## reaction RuCp(CO)2* → Ru(CO)2* + (Cp)* on Ru(10-15)
r2SCAN+rVV10//rev-vdW-DF2 results
remark: this method puts whole depositions too far uphill
energy of reaction with all species adsorbed separately: -0.32 eV

## amorphous In-Ga-Zn-O (In:Ga:Zn = 1:3:6), O atom (neighbours Zn at 2.09 Å (which has 4 O), Ga at 2.12 Å (4 O), In at 2.16 Å (5 O), Zn at 2.32 Å (5 O); 2.39 Å from the defect) at an O vacancy (charge +1; the missing O was bonded to 2 Ga and 1 Zn; nearest metals Ga at 1.5 Å, Ga at 1.6 Å, Zn at 3.0 Å, Zn at 3.1 Å and Zn at 3.5 Å)
HSE06 on r2SCAN geometries results
remark: not checked against measurements; a learned potential made the glass; this form is never the stable one in HSE06
oxygen-17 isotropic hyperfine coupling (HFC): -107 MHz
principal ¹⁷O hyperfine coupling constant of smallest magnitude: -90.0 MHz
¹⁷O hyperfine tensor eigenvalue of second-largest magnitude: -91.0 MHz
¹⁷O hyperfine principal value (largest in magnitude): -139 MHz

## carbon-doped oxide (SiCOH) with two CH3 for every three Si (amorphous Si$_{27}$C$_{18}$O$_{45}$H$_{54}$ model), one HCl molecule, most stable site in a single supercell, center 2.92 Å from the nearest unperturbed host atom, shortest guest–host distance d(H–O) = 1.91 Å
rev-vdW-DF2 on r2SCAN+rVV10 geometries results
remark: not checked against measurements; the glass is a bond-switching model
ΔE$_{sol}$ (free gas → dissolved state, negative if exothermic): -0.41 eV

## WF$_6$ on fluorinated β-Ga$_2$O$_3$(010) (2.9 terminal F and 8.7 bridging F per nm²), molecular adsorbate, areal density 0.73 nm⁻²
ωB97M-V//r2SCAN+rVV10 results
remark: not checked against measurements; the surface is metastable, as it has a lower form
E$_{ad}$ (negative values indicate attraction to the surface): -1.02 eV

## In adatom defect in free-standing monolayer MoS$_2$ (2H phase)
HSE06 hybrid DFT results
remark: depends on the cell's size; such values missed their lab check
charge-state transition level (0/1+) referenced to the VBM: 1.72 eV
charge-state transition level (0/1+) under the CBM: 0.51 eV
defect level ε(+1/0) with respect to the vacuum level: -4.66 eV

## (Y, Li) co-doped anatase TiO$_2$ (1 Y_Ti + 1 Li_i in 8 f.u.), space group P1, fully optimized lattice, most stable atomic arrangement found, axes referred to ideal anatase with a ≤ b
r2SCAN+rVV10 results
remark: this method missed its lab check; functionals give different space groups; the cell is polar, so this may be a frozen ferroelectric's response
frequency of the a-polarised soft phonon: 256 cm⁻¹
wavenumber of the soft transverse optical phonon polarised along b: 106 cm⁻¹
soft-mode frequency ω$_s$ in the c direction: 282 cm⁻¹
fractional soft-mode contribution to ε$_{ion}$ along a: 0.26
b-axis soft-mode contribution normalized to the b-axis ionic dielectric constant: 0.18
soft-mode fraction of the ionic dielectric constant along c: 0.14

## N + Y system (two neutral atoms in free space), most stable electronic state found, E = 0 for the dissociated atoms
scalar-relativistic PBE0 results
remark: not checked against measurements
two-body interaction energy at 0.45 Å separation: 792.4 eV
two-body interaction energy at 0.5 Å separation: 589.3 eV
two-body interaction energy at 0.6 Å separation: 343.1 eV
two-body interaction energy at 0.7 Å separation: 202.7 eV
two-body interaction energy at 0.8 Å separation: 118.0 eV
two-body interaction energy at 0.9 Å separation: 67.33 eV

## (001)-oriented rock-salt MgO/BeO superlattice, 4 and 2 cation planes in turn, stress-free, space group Pmn21
r2SCAN+rVV10 results
remark: not checked against measurements; the rock-salt cell is probably only metastable
average Mg bond length: 2.088 angstrom
shortest bond distance involving magnesium: 1.950 angstrom
effective number of neighbours coordinating magnesium: 5.9
maximum atomic displacement of Mg relative to its ideal position: 0.31 angstrom
average Be bond length: 1.653 angstrom
shortest bond distance involving beryllium: 1.610 angstrom

## amorphous In-Ga-Zn-O (In:Ga:Zn = 1:3:2), Ga atom (bonded to 4 O; 3.65 Å from the defect) at interstitial H (charge -1; as a hydroxyl; nearest metals Ga at 2.4 Å, Zn at 2.5 Å, Zn at 2.5 Å, Zn at 2.7 Å and Ga at 2.7 Å)
r2SCAN meta-GGA results
remark: not checked against measurements; a learned potential made the glass; metals trap two of the electrons, and in HSE06 such forms are almost never as stable as charge +1; includes a lasting rearrangement of the glass; without the cell's charged background, about 0.2 eV higher per unit of positive charge; with the core hole its sign may differ
initial-state ΔBE(Ga 1s) vs. the Ga mean in the defect-free film: -0.13 eV
Ga 1s binding energy shift in the initial-state approximation, relative to the same atom without the defect: -0.10 eV

## reaction TiCl$_2$(NH$_2$)$_2$(g) + e⁻ → TiCl$_2$(NH$_2$)(g) + NH$_2$⁺(g) + 2e⁻
PBE0-D3(BJ)//ωB97X-D3(BJ) results
remark: not checked against measurements
thermochemical onset at 0 K: 14.42 eV

## gas-phase dissociation BEt2⁺ → BEt⁺ (rearranged) + C2H5
ωB97M-V//ωB97X-D3(BJ) results
remark: not checked against measurements
energy change on dissociation at 0 K: 5.77 eV

## gas-phase dissociative ionization e⁻ + Co(MeCp)2 → Co(MeCp) + MeCp⁺ + 2 e⁻
PBE0-D3(BJ)//ωB97X-D3(BJ) results
remark: not checked against measurements; a ground state's spin is unsure
thermochemical onset at 0 K: 11.49 eV

## Pca2_1 ZrO$_2$:(Y,Ga) with 6.25% Y and 6.25% Ga on the cation sublattice and 3.12% charge-compensating V_O on the O sublattice, zero external stress, random alloy modelled by one Zr$_{28}$Y$_2$Ga$_2$O$_{62}$ SQS
r2SCAN+rVV10 results
crystallographic density: 5.897 g/cm³
effective infrared-active mode frequency: 237 cm⁻¹

## complexation equilibrium [Mn(H$_2$O)$_6$]²⁺ + H$_2$PO$_4$⁻ ⇌ [Mn(H$_2$PO$_4$)(H$_2$O)$_5$]⁺ + H$_2$O in water, ligand, in any protonation state: phosphate
PBE0-D3(BJ)/SMD//B3LYP-D4 with 12 explicit outer waters results
remark: the same calculation in ωB97M-V/SMD missed its lab check; the method's mean absolute error on like measurements is 2.2 log units
decadic logarithm of the complexation constant at 25 °C: 3.0

## Pca2_1 HfO$_2$:(Gd,Ce) with 6.25% Gd and 3.12% Ce on the cation sublattice and 1.56% charge-compensating V_O on the O sublattice, stress-free, one SQS (Hf$_{29}$Gd$_2$CeO$_{63}$), homogeneous switching, polar layers become spacers and spacers become polar
DFT (PBEsol) results
remark: not checked against measurements
energy offset of the reversed-polarization state from the starting state, without dopant migration: 22.3 meV per formula unit
spontaneous polarization P$_s$ (half the switched charge along c): 46.6 μC/cm²

## amorphous Ga-Zn-O with Ga:Zn = 2:1, Zn atom (bonded to 4 O at 1.91 to 2.03 Å), melt-quench model no. 1, without defects
HSE06 on r2SCAN geometries results
remark: such values missed their lab check; a learned potential made the glass
⁶⁷Zn quadrupolar coupling constant C_Q: -20.5 MHz

## the gas-phase dissociative electron attachment e⁻ + MnOBr → MnO⁻ + Br
r2SCAN-D4//ωB97X-D3(BJ) results
remark: not checked against measurements
thermochemical onset at 0 K: 1.87 eV

## gas-phase dissociative ionization e⁻ + ZrCl3(NHtBu) → ZrCl3⁺ + NHtBu + 2 e⁻
ωB97M-V//ωB97X-D3(BJ) results
remark: not checked against measurements
thermochemical onset at 0 K: 12.04 eV

## reactant complex of the gas-phase ligand exchange Ti(N(CH3)2)4 + AlH3 → TiH(N(CH3)2)3 + AlH2(N(CH3)2), singlet spin state
PW6B95-D3(BJ)//ωB97X-D3(BJ) results
remark: not checked against measurements
298 K enthalpy referenced to the isolated reactants: -140.1 kJ/mol

## gaseous TaCl4(OCH2CF3), name: tetrachloro(2,2,2-trifluoroethoxo)tantalum
B2GP-PLYP-D3(BJ)//ωB97X-D3(BJ) results
remark: not checked against measurements
IE_v: 10.98 eV
adiabatic ionization energy (AIE) including structural rearrangement of the cation: 9.92 eV
vertical first electron affinity: 1.49 eV
EA_adiab: 2.26 eV
first VDE of the corresponding monoanion: 2.60 eV

## N-for-O substitution in amorphous Ga-Zn oxide with 1 Ga to every 5 Zn, O site, d(O–Zn) = 1.85, 1.94, 2.02, 2.44 Å in the pristine structure
HSE06 (relaxed in HSE06) results
remark: a learned potential made the glass; not checked against measurements, and a related check on crystals missed; one site in one model; includes a lasting rearrangement of the glass
charge-state transition level (0/1+) under the CBM: 0.90 eV
charge-state transition level (1-/0) under the CBM: 0.93 eV
charge-state transition level (1-/1+) referenced to the VBM: 1.65 eV
charge-state transition level (0/1+) referenced to the VBM: 1.67 eV
charge-state transition level (1-/0) referenced to the VBM: 1.64 eV

## cubic NaAg$_2$ in Fd$\bar{3}$m, after r2SCAN structural relaxation
LAK results
ρ₀λ figure of merit in the constant-mean-free-path approximation: 13.3 ×10⁻¹⁶ Ω m²

## zinc-blende GaP in F$\bar{4}$3m, defect pair of a zinc dopant on a gallium site and an oxygen dopant on a phosphorus site, net magnetization 0 μB (q = 0), 1 μB (q = -1)
DD-r2SCAN results
remark: one charge is never the lowest (negative U)
mass-weighted structural difference ΔQ = (Σ m$_i$ ΔR_i²)^½ between charge states 0 and -1: 7.29 amu^½ Å
maximum atomic displacement between charge states 0 and -1: 0.74 angstrom

## perovskite SrSnO3, (001) film at +1% biaxial strain, space group Pnma, pseudocubic axes a ≤ b
r2SCAN+rVV10 results
remark: this method missed its lab check; r2SCAN+rVV10 missed a lab check of how strain shifts anatase's soft mode
frequency of the a-polarised soft phonon: 145 cm⁻¹
wavenumber of the soft transverse optical phonon polarised along b: 145 cm⁻¹
soft-mode frequency ω$_s$ in the c direction: 144 cm⁻¹
fractional soft-mode contribution to ε$_{ion}$ along a: 0.19
b-axis soft-mode contribution normalized to the b-axis ionic dielectric constant: 0.19
soft-mode fraction of the ionic dielectric constant along c: 0.35

## cubic CoSi$_2$ in Fm$\bar{3}$m, fluorite, sheared on the (111) plane in the [$\bar{1}$$\bar{1}$2] direction, all other stresses relaxed to zero
r2SCAN meta-GGA results
remark: past the peak, where the crystal may have given way; past the first instability in r2SCAN
length of the most stretched Si–Si bond at 42.9% shear strain: 3.771 angstrom

## beta-Si3N4 in P63/m, O on N's site next to Si on N's site, in its lowest form at each charge
r2SCAN meta-GGA results
remark: not checked against measurements
relaxation volume in charge state -1 with the Fermi level at the valence band maximum: 16.8 Å3
defect relaxation volume in charge state -1 at E$_F$ = E$_{CBM}$: 14.5 Å3

## α-cristobalite SiO2(101) with 2.4 OSiMe3 and 2.4 OH per nm², etch step (*O)Si(CH3)3 + FNO(g) → (*O)SiF(CH3)2 + CH3(NO)(g) (FNO replacing CH3), 1.63 nm² cell
r2SCAN+rVV10 results
Bader charge of the reacting Si at the TS: 3.05 e
Bader charge of the reacting C at the TS: -0.45 e
Bader charge of the reacting F at the TS: -0.78 e
Bader charge of the reacting N at the TS: 0.73 e

## short-circuited TaN(111)/ZnO(0001)/TaN(111) capacitor with a wurtzite film and N-terminated electrodes, 8 cation layers thick, rock-salt TaN strained to match the film, abrupt interfaces, single domain
PBEsol with a finer k-mesh on r2SCAN+rVV10 geometries results
remark: the same calculation in r2SCAN+rVV10 missed its lab check; an electrode reconstructed; sensitive to the k-mesh; carriers spilled into the film in r2SCAN+rVV10, so barriers and fields reflect a pinned band edge, not the interface; includes any change in the interface's bonding
n-type Schottky barrier for P away from the electrode relative to P toward it: -0.59 eV

## an O vacancy with 2 La in place of 2 Hf beside it near the interface of amorphous HfO2 on amorphous In2O3, 1.0 Å into the amorphous HfO2 from interface 1
HISS results
remark: one site in one model; a metastable level in HSE06; the same calculation in HSE06 missed its lab check
+2/+1 CTL referenced to the VBM of amorphous In$_2$O$_3$: 2.39 eV
+1/0 CTL referenced to the VBM of amorphous In$_2$O$_3$: 1.20 eV

## amorphous InGaZnO$_4$ quenched at 270 K/ps, O atom (neighbours Ga at 1.84 Å (which has 4 O), Ga at 1.90 Å (5 O), In at 2.13 Å (4 O); 3.03 Å from the defect) at interstitial H (charge -1; as H on metal; nearest metals In at 1.7 Å, Zn at 3.0 Å, Ga at 3.2 Å, Zn at 3.4 Å and Zn at 3.5 Å)
HSE06 on r2SCAN geometries results
remark: such values missed their lab check; a learned potential made the glass; usually not the lowest form at this charge
nuclear quadrupole coupling constant C_Q of ¹⁷O: 6.60 MHz
quadrupole asymmetry parameter η: 0.16

## clean Si(001) 2×1, reaction PH3(g) → PH2* + H* (dissociative adsorption; PH2 goes to the Si atom and H to the Sn atom) at the two atoms of one dimer (bare Si and bare Sn), 2.36 nm² slab cell
transition-state theory on HSE06-D3(BJ)//r2SCAN+rVV10 results
remark: r2SCAN+rVV10 missed its lab check on barriers
common logarithm of the barrier-crossing frequency per free site, in s⁻¹, from the gas at 1 Torr and 600 °C: 3.5
common logarithm of the barrier-crossing frequency per free site, in s⁻¹, from the gas at 1 Torr and 800 °C: 3.4
common logarithm of the barrier-crossing frequency per free site, in s⁻¹, from the gas at 1 Torr and 1000 °C: 3.3
log10 k (s⁻¹) for barrier crossing from the adsorbed state, 400 °C: 3.7
log10 k (s⁻¹) for barrier crossing from the adsorbed state, 600 °C: 5.7
log10 k (s⁻¹) for barrier crossing from the adsorbed state, 800 °C: 7.0

## AlMe2Cl adsorbed on fluorinated bixbyite In2O3(111), with 3.4 bridging F per nm², molecular adsorbate, areal density 0.56 nm⁻²
RPA+rSE@PBEsol//r2SCAN+rVV10 results
remark: not checked against measurements; counts from the monomer, though the vapour can be largely dimers; at best metastable, as a reacted form is lower in r2SCAN+rVV10
E$_{ad}$ (negative values indicate attraction to the surface): -2.26 eV